DFT results

Calculations on a free-standing (110) film of 4 cation layers cut from tetragonal (P42/nmc) HfO2 (indexed on a 3.6 × 3.6 × 5.2 Å cell, with 2 H2O taken up on each face per 26 Å² cell) with one-shot HSE06 on r2SCAN+rVV10 orbitals and geometries (remark: the same calculation in r2SCAN+rVV10 missed its lab check; the bare film was held to its symmetry) yield an adsorption energy per H$_2$O relative to the bare film (negative if favorable) of -1.816 eV.
With RPBE + Boltzmann transport with electron-phonon scattering, we obtain for CsCl-type LuRh (remark: the same calculation in r2SCAN missed its lab check on Hall coefficients for a constant mean free path; may not be converged) an ordinary Hall coefficient R$_0$ in the weak-field limit at 295 K (negative for electron-like carriers) of 0.402 ×10⁻¹⁰ m³/C and a phonon-limited μ$_H$(295 K) of 10 cm² V⁻¹ s⁻¹.
Calculations on one impact of a neutral 15 eV Ar atom on Br/Si(100)-(2×1) (two Br per dimer, one on each atom) (incident along the normal, aimed at a point 0.1 Å from the middle of the widest gap between the top atoms, on a line that passes 1.90 Å from Si 1.2 Å below the top and 0.15 Å from Si 2.5 Å below the top, slab at 0 K) with r2SCAN (remark: not checked against measurements; a longer run might end differently; one trajectory, not a mean; too near zero to tell its sign) yield a lasting energy change (of the relaxed slab holding the Ar and whatever left it, at rest, over the untouched slab and the free projectile) of -0.06 eV.
Calculations on a Zn atom (bonded to 4 O; 2.65 Å from the defect) at interstitial H (charge +1; as a hydroxyl; nearest metals Zn at 2.4 Å, Zn at 2.6 Å, Zn at 2.6 Å, Zn at 2.6 Å and Zn at 2.7 Å) in amorphous In-Zn-O with In:Zn = 1:2 with r2SCAN (remark: such values missed their lab check; a learned potential made the glass; the structure isn't a minimum in HSE06) yield a ⁶⁷Zn quadrupole coupling C_Q (eQV_zz/h) of -9.9 MHz and an EFG tensor asymmetry of 0.78.